First-principles data

We ran HSE06 on the Sn_Si-Vac_Si associate in diamond cubic Si (charge +1, spin 1/2, about C2h symmetry, nucleus: Si with 3 Si at 2.35 to 2.39 Å and 1 Sn at 2.87 Å, with the most spin, mean of 2 alike) (remark: sensitive to the k-mesh) and found that its net unpaired spin inside the atomic Voronoi polyhedron is 0.199 electrons, its atomic s spin population ρs (PAW sphere) is 0.018 electrons and its p-orbital spin population in the atom's PAW sphere is 0.073 electrons. We ran PBEsol on HSE06 geometries on the Nᵢ-Nᵢ associate in 4H-SiC (4H polytype, charge +1, spin 1/2, about C1 symmetry, nucleus: Si with 4 C at 1.85 to 1.90 Å, 2.77 Å from the atom with the most spin) (remark: this charge is never the stable one) and found that its net unpaired spin inside the atomic Voronoi polyhedron is 0.059 electrons. When N on Si's site in β-Si3N4 (P63/m) (charge +2, spin 1/2, about Cs symmetry, nucleus: Si with 4 N at 1.73 to 1.75 Å, 3.35 Å from the atom with the most spin, mean of 2 alike) is calculated with HSE06, the net unpaired spin inside the atomic Voronoi polyhedron is 0.000 electrons and the d-orbital spin population in the atom's PAW sphere is 0.001 electrons. When the Vac_O defect in α-quartz SiO₂ (#154) (charge -1, spin 1/2, about C1 symmetry, nucleus: Si with 3 O at 1.67 to 1.70 Å and 1 Si at 2.43 Å, with the most spin) is calculated with PBEsol on HSE06 geometries (remark: a lower, rearranged state exists), the net unpaired spin inside the atomic Voronoi polyhedron is 0.359 electrons. We ran DD-PBE0 on HSE06 geometries on the Vac_Sn defect in rutile SnO₂ (charge -1, spin 1/2, about C1 symmetry, nucleus: Sn with 6 O at 2.00 to 2.26 Å, 3.07 Å from the atom with the most spin) (remark: the state is in doubt) and found that its net unpaired spin inside the atomic Voronoi polyhedron is 0.000 electrons. When the Si_Hf-Vac_O associate in baddeleyite-type HfO₂ (charge +1, spin 1/2, on the O site with 3 Hf at a mean 2.08 Å, about C1 symmetry, nucleus: Hf with 7 O at 2.02 to 2.36 Å, 3.46 Å from the atom with the most spin) is calculated with HSE06 (remark: this charge is never the stable one), the net unpaired spin inside the atomic Voronoi polyhedron is 0.003 electrons and the d-orbital spin population in the atom's PAW sphere is 0.002 electrons. When the Si_Zn-Vac_Zn associate in B4 ZnO (charge +2, spin 1, about Cs symmetry, nucleus: Si with 4 O at 1.62 to 1.68 Å, part of the defect, 4.85 Å from the atom with the most spin) is calculated with HSE06, the net unpaired spin inside the atomic Voronoi polyhedron is 0.000 electrons.